Simulation summary

* CoBi (P6_3/mmc, #194): PBEsol volume 18.0 Å^3/atom
* BaPt5 (P6/mmm), -0.5% biaxial strain in the (0001) plane: MACE-MPA-0 (machine-learned potential) volume 19.8 Å^3/atom
* Li6CTe (P-6m2, #187): PBE volume 15.6 Å^3/atom
* Ti3W3C2N4 (P3m1, #156): LDA volume 9.7 Å^3/atom
* MgSnS2 (P4/nmm, #129): rVV10 volume 26.5 Å^3/atom
* NaHgP (P6_3mc, #186): PET-MAD-S 1.6 (machine-learned potential) volume 25.4 Å^3/atom
* InGa2N3 (P6_3mc, #186): LDA volume 12.5 Å^3/atom
* NaBiZr2O6 (Pmm2, #25): PBEsol volume 14.1 Å^3/atom